First-principles data

| Crystal | Symmetry | Method | Remark | Magnetic moment per atom [Bohr magnetons per atom] |
|---|---|---|---|---|
| Ca23PdZr4O32 | Cmmm | r2SCAN0 | the magnetic order is undecided | 0.03 |
| ordered Cd0.2Zn0.8Te | P3m1 | r2SCAN+rVV10 | - | 0.00 |